crystal, functional, remark, energy of the substitutional F above the most stable state of F there [eV], energy of the pair of substitutional F and a vacancy on Ru sites above the most stable state of F there [eV], energy of the interstitial F above the most stable state of F there [eV]
F diffusing along the (10-11)[1-210] STGB of hcp Ru, r2SCAN meta-GGA, this method missed its lab check, 0.00, 0.68, 0.69